ZnCr2Se4 (Fd-3m), neutral Cr vacancy, 28-atom cell by DFT-LDA (remark: doubtful: the moment doesn't fit the electron count, so bands are partly filled on this k-mesh) -> net spin magnetisation per cell 18.18 Bohr magnetons, maximum site-projected spin moment 3.268 Bohr magnetons